- ordered Cd0.5Hg0.5Te, (001) slab, about 12 Å thick (on the ordered crystal's own axes), with S for the outermost Te: r²SCAN E_vac − E_VBM 5.09 eV
- Cu3SbTe3Se (space group Cm, no. 8): PBEsol heat of formation -0.05 eV per atom